First-principles data

bilayer α-In2Se3 (tetrahedral sides facing away from each other) sliding from AbBcA BaCcB to AbBcA CbAaC stacking, sites lettered from the bottom, anions in capitals by rev-vdW-DF2 (remark: not checked against measurements) -> C11 (2D, monolayer) 66.2 N/m, C12 (2D, monolayer) 25.6 N/m